Relaxed structures from a DFT study of CHC adsorbed on Ru/Si-terminated CsCl-type RuSi(110) precovered with 9.3 SiCl per nm²

They can include metastable forms and reference structures, such as a clean host or a free molecule. Learned potentials proposed many of the starting structures, and made any amorphous part.

A slab (Cl9Ru32Si41), relaxed in rev-vdW-DF2 with the first 32 atoms held:
82
Lattice="10.1525 0 0 -3.3842 9.5719 0 0 0 25" pbc="T T F"
Ru 0.846 1.196 6
Si 3.384 1.196 6
Ru 5.922 1.196 6
Si 8.46 1.196 6
Si 0 3.59 6
Ru 2.538 3.59 6
Si 5.076 3.59 6
Ru 7.614 3.59 6
Ru -0.846 5.982 6
Si 1.692 5.982 6
Ru 4.23 5.982 6
Si 6.768 5.982 6
Si -1.692 8.375 6
Ru 0.846 8.375 6
Si 3.384 8.375 6
Ru 5.922 8.375 6
Si 0 0 8.072
Ru 2.538 0 8.072
Si 5.076 0 8.072
Ru 7.614 0 8.072
Ru -0.846 2.393 8.072
Si 1.692 2.393 8.072
Ru 4.23 2.393 8.072
Si 6.768 2.393 8.072
Si -1.692 4.786 8.072
Ru 0.846 4.786 8.072
Si 3.384 4.786 8.072
Ru 5.922 4.786 8.072
Ru -2.538 7.179 8.072
Si 0 7.179 8.072
Ru 2.538 7.179 8.072
Si 5.076 7.179 8.072
Si 3.371 1.223 10.129
Si 8.43 1.181 10.145
Si -0.003 3.574 10.094
Si 5.111 3.626 10.13
Ru 7.624 3.555 10.118
Ru -0.807 6.022 10.143
Si 6.787 6.012 10.104
Ru 5.959 8.345 10.127
Si -1.672 8.377 10.125
Ru 0.834 1.226 10.155
Ru 5.903 1.187 10.22
Ru 2.532 3.587 10.178
Si 1.701 5.997 10.193
Ru 4.224 5.994 10.2
Ru 0.842 8.405 10.25
Si 3.378 8.359 10.186
Si -1.67 4.778 11.97
Si -3.371 9.545 12.013
Si 3.307 4.707 12.144
Si 4.939 0.127 12.196
Si 1.566 2.438 12.245
Si 6.779 2.378 12.247
Ru 6.128 4.901 12.232
Ru 0.735 4.705 12.305
Si 5.196 7.144 12.258
Si 0.068 7.205 12.263
Ru 4.378 9.466 12.255
Ru 2.495 0.232 12.381
Ru 9.189 2.371 12.383
Ru 4.352 2.585 12.365
Ru -2.369 7.284 12.369
Ru 2.642 6.945 12.544
Si 2.808 8.879 13.911
Si 9.119 0.669 14.171
Si 3.469 1.363 14.194
Si -0.864 3.914 14.227
Si 5.012 4.082 14.196
Si 7.544 5.635 14.158
Si -2.347 8.936 14.213
Si 1.292 5.655 14.377
Si 3.489 5.821 14.769
Cl 5.03 0.096 15.545
Cl 0.187 6.764 15.734
Cl 2.656 2.357 15.825
Cl 5.954 3.158 15.828
Cl 8.373 0.675 16.123
Cl 6.927 6.133 16.076
Cl -0.316 3.549 16.214
Cl -1.875 8.978 16.249
Cl 3.805 6.957 16.493

A slab (Cl9Ru32Si41), relaxed in rev-vdW-DF2 with the first 32 atoms held:
82
Lattice="10.1525 0 0 -3.3842 9.5719 0 0 0 25" pbc="T T F"
Ru 0.846 1.196 6
Si 3.384 1.196 6
Ru 5.922 1.196 6
Si 8.46 1.196 6
Si 0 3.59 6
Ru 2.538 3.59 6
Si 5.076 3.59 6
Ru 7.614 3.59 6
Ru -0.846 5.982 6
Si 1.692 5.982 6
Ru 4.23 5.982 6
Si 6.768 5.982 6
Si -1.692 8.375 6
Ru 0.846 8.375 6
Si 3.384 8.375 6
Ru 5.922 8.375 6
Si 0 0 8.072
Ru 2.538 0 8.072
Si 5.076 0 8.072
Ru 7.614 0 8.072
Ru -0.846 2.393 8.072
Si 1.692 2.393 8.072
Ru 4.23 2.393 8.072
Si 6.768 2.393 8.072
Si -1.692 4.786 8.072
Ru 0.846 4.786 8.072
Si 3.384 4.786 8.072
Ru 5.922 4.786 8.072
Ru -2.538 7.179 8.072
Si 0 7.179 8.072
Ru 2.538 7.179 8.072
Si 5.076 7.179 8.072
Ru 0.822 1.215 10.111
Si 3.405 1.184 10.103
Si 8.437 1.208 10.126
Ru 2.575 3.579 10.113
Si 5.085 3.582 10.142
Ru 4.234 5.964 10.131
Si -1.692 8.345 10.115
Si 3.357 8.388 10.132
Ru 5.9 8.386 10.101
Ru 5.912 1.166 10.152
Si -0.075 3.614 10.21
Ru 7.598 3.558 10.18
Si 6.827 5.934 10.17
Si 1.667 5.98 10.175
Ru 0.828 8.383 10.205
Ru -0.831 5.996 10.281
Si 10.109 0.051 11.996
Si 1.728 2.379 11.974
Si 5.067 7.154 11.987
Si 6.771 2.303 12.127
Si 3.436 4.793 12.159
Ru 2.455 0.102 12.297
Si 5.134 0.069 12.313
Ru 4.281 2.359 12.294
Ru 1.008 4.581 12.314
Ru 2.608 7.157 12.293
Ru 7.483 7.277 12.307
Ru 4.202 9.555 12.312
Ru 5.894 4.781 12.394
Si 0.081 7.611 12.361
Ru 9.292 2.334 12.483
Si -1.084 5.621 12.92
Si 7.815 3.844 13.735
Si 1.16 6.29 13.957
Si 9.089 0.592 14.219
Si 2.826 1.585 14.183
Si 0.817 3.007 14.221
Si 4.884 3.606 14.197
Si 6.085 6.511 14.173
Si 4.059 7.88 14.177
Si -2.403 8.883 14.163
Cl 6.473 2.817 15.487
Cl 3.664 4.525 15.629
Cl 0.587 6.69 15.871
Cl 3.832 1.09 15.956
Cl 6.733 5.936 16.077
Cl 3.37 8.091 16.12
Cl 8.747 0.946 16.241
Cl 0.315 3.575 16.156
Cl -1.943 8.681 16.176

A slab (Cl9Ru32Si41), relaxed in rev-vdW-DF2 with the first 32 atoms held:
82
Lattice="10.1525 0 0 -3.3842 9.5719 0 0 0 25" pbc="T T F"
Ru 0.846 1.196 6
Si 3.384 1.196 6
Ru 5.922 1.196 6
Si 8.46 1.196 6
Si 0 3.59 6
Ru 2.538 3.59 6
Si 5.076 3.59 6
Ru 7.614 3.59 6
Ru -0.846 5.982 6
Si 1.692 5.982 6
Ru 4.23 5.982 6
Si 6.768 5.982 6
Si -1.692 8.375 6
Ru 0.846 8.375 6
Si 3.384 8.375 6
Ru 5.922 8.375 6
Si 0 0 8.072
Ru 2.538 0 8.072
Si 5.076 0 8.072
Ru 7.614 0 8.072
Ru -0.846 2.393 8.072
Si 1.692 2.393 8.072
Ru 4.23 2.393 8.072
Si 6.768 2.393 8.072
Si -1.692 4.786 8.072
Ru 0.846 4.786 8.072
Si 3.384 4.786 8.072
Ru 5.922 4.786 8.072
Ru -2.538 7.179 8.072
Si 0 7.179 8.072
Ru 2.538 7.179 8.072
Si 5.076 7.179 8.072
Ru 5.883 8.363 10.017
Ru 0.829 1.173 10.102
Si 3.405 1.22 10.134
Si -0.007 3.576 10.144
Ru 2.525 3.621 10.11
Si 1.706 5.978 10.15
Ru 4.239 5.97 10.136
Si -1.669 8.339 10.109
Si 8.48 1.186 10.177
Si 5.114 3.595 10.188
Ru 7.618 3.571 10.205
Ru -0.809 5.992 10.235
Si 6.82 6.008 10.199
Ru 0.885 8.449 10.178
Si 3.398 8.392 10.16
Ru 5.973 1.199 10.336
Si 1.681 2.418 11.987
Si 6.923 9.066 12.005
Si 5.165 7.135 12.141
Si 0.221 7.326 12.133
Si 8.478 4.602 12.228
Si 3.384 4.795 12.242
Ru 2.48 0.064 12.29
Ru -0.755 2.367 12.297
Ru 4.067 2.516 12.294
Ru 5.938 4.962 12.345
Ru 2.612 7.021 12.302
Ru 4.582 9.412 12.336
Si 4.871 0.218 12.377
Si 7.04 2.109 12.428
Ru 0.822 4.708 12.45
Ru -2.033 6.99 12.786
Si 5.67 3.147 13.921
Si 2.888 8.818 13.884
Si 9.345 0.632 14.204
Si 2.716 1.706 14.19
Si 0.666 2.945 14.235
Si -0.478 6.026 14.283
Si 1.823 6.041 14.3
Si 6.658 6.003 14.331
Si -2.139 8.884 14.336
Cl 8.227 5.065 15.725
Cl 2.916 5.234 15.848
Cl 5.572 6.928 15.816
Cl 2.379 8.802 15.883
Cl 5.959 3.04 15.953
Cl 8.575 0.805 16.132
Cl 3.285 1.571 16.173
Cl 0.386 3.323 16.281
Cl -1.543 8.385 16.291

A slab (C2Cl9HRu32Si41), relaxed in rev-vdW-DF2 with the first 32 atoms held:
85
Lattice="10.1525 0 0 -3.3842 9.5719 0 0 0 25" pbc="T T F"
Ru 0.846 1.196 6
Si 3.384 1.196 6
Ru 5.922 1.196 6
Si 8.46 1.196 6
Si 0 3.59 6
Ru 2.538 3.59 6
Si 5.076 3.59 6
Ru 7.614 3.59 6
Ru -0.846 5.982 6
Si 1.692 5.982 6
Ru 4.23 5.982 6
Si 6.768 5.982 6
Si -1.692 8.375 6
Ru 0.846 8.375 6
Si 3.384 8.375 6
Ru 5.922 8.375 6
Si 0 0 8.072
Ru 2.538 0 8.072
Si 5.076 0 8.072
Ru 7.614 0 8.072
Ru -0.846 2.393 8.072
Si 1.692 2.393 8.072
Ru 4.23 2.393 8.072
Si 6.768 2.393 8.072
Si -1.692 4.786 8.072
Ru 0.846 4.786 8.072
Si 3.384 4.786 8.072
Ru 5.922 4.786 8.072
Ru -2.538 7.179 8.072
Si 0 7.179 8.072
Ru 2.538 7.179 8.072
Si 5.076 7.179 8.072
Ru 5.955 1.194 10.118
Ru 2.479 3.572 10.131
Si 5.071 3.573 10.142
Ru -0.786 5.899 10.101
Si 1.68 5.957 10.116
Ru 4.182 5.996 10.086
Si -1.698 8.417 10.098
Ru 0.851 8.396 10.15
Ru 0.863 1.178 10.191
Si 3.392 1.214 10.157
Si 8.472 1.164 10.201
Si -0.025 3.583 10.213
Ru 7.613 3.611 10.189
Si 6.693 6 10.167
Si 3.445 8.34 10.203
Ru 5.913 8.394 10.153
Si 3.379 4.8 11.963
Si 0.01 7.101 11.965
Ru -2.389 7.242 12.027
Si 5.089 0.078 12.057
Si 1.772 2.33 12.164
Ru 4.175 2.4 12.206
Si 6.696 2.425 12.16
Ru 5.792 4.768 12.181
Ru 9.289 2.319 12.307
Si 8.165 4.965 12.273
Ru 2.446 7.101 12.321
Ru 4.046 9.544 12.419
C 6.205 8.471 12.544
Ru -0.712 9.55 12.47
Ru 1.073 4.607 12.58
Si 0.393 0.434 12.685
Si 4.61 6.533 13.2
C 5.309 8.179 13.603
Si -0.762 4.036 13.952
Si -1.172 7.749 14.088
Si 7.965 1.53 14.235
Si 2.767 3.674 14.152
Si 0.925 6.43 14.237
Si 2.642 8.7 14.203
Si 4.141 0.555 14.458
Si 4.983 4.391 14.611
H 5.528 8.478 14.631
Si 5.829 2.262 15.151
Cl 1.903 2.714 15.776
Cl -2.314 7.69 15.811
Cl 9.179 0.989 15.86
Cl -1.433 4.332 15.869
Cl 3.41 8.434 16.108
Cl 1.429 6.006 16.206
Cl 5.264 5.602 16.311
Cl 3.526 0.044 16.414
Cl 6.043 2.234 17.226

A slab (C2Cl9HRu32Si41), relaxed in rev-vdW-DF2 with the first 32 atoms held:
85
Lattice="10.1525 0 0 -3.3842 9.5719 0 0 0 25" pbc="T T F"
Ru 0.846 1.196 6
Si 3.384 1.196 6
Ru 5.922 1.196 6
Si 8.46 1.196 6
Si 0 3.59 6
Ru 2.538 3.59 6
Si 5.076 3.59 6
Ru 7.614 3.59 6
Ru -0.846 5.982 6
Si 1.692 5.982 6
Ru 4.23 5.982 6
Si 6.768 5.982 6
Si -1.692 8.375 6
Ru 0.846 8.375 6
Si 3.384 8.375 6
Ru 5.922 8.375 6
Si 0 0 8.072
Ru 2.538 0 8.072
Si 5.076 0 8.072
Ru 7.614 0 8.072
Ru -0.846 2.393 8.072
Si 1.692 2.393 8.072
Ru 4.23 2.393 8.072
Si 6.768 2.393 8.072
Si -1.692 4.786 8.072
Ru 0.846 4.786 8.072
Si 3.384 4.786 8.072
Ru 5.922 4.786 8.072
Ru -2.538 7.179 8.072
Si 0 7.179 8.072
Ru 2.538 7.179 8.072
Si 5.076 7.179 8.072
Ru 0.822 1.178 10.138
Si 8.493 1.206 10.107
Ru 2.533 3.597 10.102
Ru 4.257 5.987 10.067
Si 6.754 5.967 10.094
Si 3.407 8.357 10.064
Ru 5.955 8.386 10.135
Si 3.36 1.243 10.16
Ru 5.901 1.173 10.167
Si 0.058 3.572 10.213
Si 4.992 3.618 10.208
Ru 7.588 3.616 10.16
Si 1.726 5.911 10.188
Ru -0.854 5.976 10.188
Si -1.696 8.399 10.157
Ru 0.825 8.378 10.207
Si 5.067 7.137 11.948
Si 6.737 2.381 12
Si -0.03 7.142 12.142
Si 1.969 9.354 12.141
Si 0.022 0.129 12.205
Si 8.389 4.844 12.187
Ru 2.634 7.101 12.232
Ru 9.263 2.442 12.297
Ru 7.575 7.19 12.334
Ru 4.338 9.549 12.291
Ru 2.464 0.138 12.385
Ru 4.136 2.437 12.398
Ru 0.848 4.776 12.381
Ru 5.847 4.828 12.383
Si 1.657 2.383 13.128
Si 3.404 4.705 13.132
C 4.38 0.538 13.392
C 3.427 1.15 14.075
Si 7.792 1.621 14.111
Si 5.857 3.17 14.123
Si 4.038 7.991 14.096
Si -1.701 8.294 14.148
Si 1.475 6.328 14.157
Si 5.963 6.496 14.201
Si -0.425 3.756 14.265
H 3.224 1.26 15.139
Si 1.357 3.011 15.443
Cl 8.425 4.76 15.544
Si 2.666 4.9 15.495
Cl -0.025 7.627 15.463
Cl -2.709 9.225 15.682
Cl 3.171 8.414 15.949
Cl 8.293 1.475 16.141
Cl 5.101 3.068 16.08
Cl 6.06 6.331 16.284
Cl 1.424 2.206 17.363
Cl 3.081 5.402 17.465

A slab (Cl9Ru32Si41), relaxed in rev-vdW-DF2 with the first 32 atoms held:
82
Lattice="10.1525 0 0 -3.3842 9.5719 0 0 0 25" pbc="T T F"
Ru 0.846 1.196 6
Si 3.384 1.196 6
Ru 5.922 1.196 6
Si 8.46 1.196 6
Si 0 3.59 6
Ru 2.538 3.59 6
Si 5.076 3.59 6
Ru 7.614 3.59 6
Ru -0.846 5.982 6
Si 1.692 5.982 6
Ru 4.23 5.982 6
Si 6.768 5.982 6
Si -1.692 8.375 6
Ru 0.846 8.375 6
Si 3.384 8.375 6
Ru 5.922 8.375 6
Si 0 0 8.072
Ru 2.538 0 8.072
Si 5.076 0 8.072
Ru 7.614 0 8.072
Ru -0.846 2.393 8.072
Si 1.692 2.393 8.072
Ru 4.23 2.393 8.072
Si 6.768 2.393 8.072
Si -1.692 4.786 8.072
Ru 0.846 4.786 8.072
Si 3.384 4.786 8.072
Ru 5.922 4.786 8.072
Ru -2.538 7.179 8.072
Si 0 7.179 8.072
Ru 2.538 7.179 8.072
Si 5.076 7.179 8.072
Ru 5.964 1.189 10.121
Si 1.679 5.918 10.136
Ru 4.198 6.004 10.095
Si 6.745 6.012 10.147
Si 3.388 8.342 10.125
Si -1.714 8.398 10.125
Ru 0.829 8.397 10.125
Ru 5.89 8.385 10.13
Ru 0.877 1.159 10.167
Si 3.388 1.216 10.16
Si 8.466 1.178 10.156
Ru 2.493 3.574 10.164
Si 5.064 3.575 10.166
Ru 7.633 3.609 10.199
Ru -0.818 5.922 10.156
Si 0.003 3.581 10.279
Si 0.021 7.13 12.001
Si 5.104 0.048 12.073
Si 3.455 4.888 12.103
Ru -2.457 7.314 12.128
Ru 4.204 2.38 12.181
Si 6.714 2.475 12.18
Ru 5.809 4.824 12.177
Ru 2.433 7.086 12.235
Si 1.716 2.174 12.278
Ru 9.33 2.159 12.283
Si 8.204 4.974 12.303
Si 5.156 7.209 12.294
Ru 4.156 9.422 12.289
Si -3.345 9.53 12.367
Ru -0.679 9.53 12.489
Ru 1.118 4.544 12.59
Si -0.727 3.91 13.917
Si -1.106 7.743 14.144
Si 8.004 1.325 14.2
Si 2.835 3.583 14.168
Si 0.998 6.395 14.223
Si 2.805 8.589 14.159
Si 4.233 0.403 14.509
Si 5.085 4.326 14.481
Si 5.879 2.184 15.1
Cl 9.282 0.868 15.783
Cl 2.019 2.63 15.82
Cl -1.381 4.222 15.833
Cl -2.231 7.645 15.861
Cl 3.598 8.308 16.04
Cl 5.35 5.588 16.107
Cl 1.482 5.955 16.195
Cl 0.303 9.479 16.484
Cl 6.122 2.151 17.171
